Simulation summary

HISS predicts that In2GaAl4P7 in Cm has a calculated largest eigenvalue gap in the neighborhood of the Fermi level of 2.432 eV and a calculated energy separation between the highest filled and lowest empty states of 2.432 eV.
HSE06 hybrid DFT gives the neutral Va_Te defect (7-fold site) in monoclinic Cs₂BaSn₂Te₄ in C2/m (27-atom supercell) a calculated largest eigenvalue gap in the neighborhood of the Fermi level of 1.114 eV and a calculated energy separation between the highest filled and lowest empty states of 1.114 eV.